| compound | symmetry | system | functional | result |
|---|---|---|---|---|
| cadmium zinc sulfide (CdZnS2) | P-4m2 | +2% [110] uniaxial strain | Stillinger-Weber (force field) | E_strain 2.075 meV/atom; uniaxial stress (tension positive) 1.510 GPa |
| BaSr2Ru3O9 | P4/mmm | -1% biaxial strain in the (100) plane | MACE-MPA-0 (machine-learned potential) | E_strain 1.755 meV/atom; average in-plane stress (σxx + σyy)/2 (tensile > 0) -2.213 GPa |